Simulation summary

Formula	System	Method	Remark	WF [eV]
ZrSnS2Se2	sheet	DFT (PBE)	doubtful	6.07